Simulation summary

rev-vdW-DF2 gives N adatom overlayer on Co(0001) (0.85 nm² of surface per periodic cell) a Φ at 1.2 adsorbates per nm² of 5.29 eV, a Bader net charge per adsorbed species (mean) at 1.2/nm² of -0.86 e, a Φ at 4.7 adsorbates per nm² of 5.69 eV, a Bader net charge per adsorbed species (mean) at 4.7/nm² of -0.85 e, a Φ at 7.1 adsorbates per nm² of 6.00 eV and a Bader net charge per adsorbed species (mean) at 7.1/nm² of -0.81 e.

RPBE predicts that a 5-atom Al cluster on θ-TaN(0001) with a full layer of NH in the sites of the next N (most stable configuration found, no reaction with the surface) (remark: the same calculation in r2SCAN+rVV10 missed its lab check; an idealized termination) has an island binding energy per atom with respect to well-separated adatoms (> 0 if bound) of -0.35 eV, an energy per atom relative to the bulk metal of 0.55 eV, an average binding energy per atom of the supported cluster, free-atom reference (positive = bound) of 2.61 eV and a fragmentation energy, N → 3 + 2 atoms, both fragments adsorbed of -0.01 eV.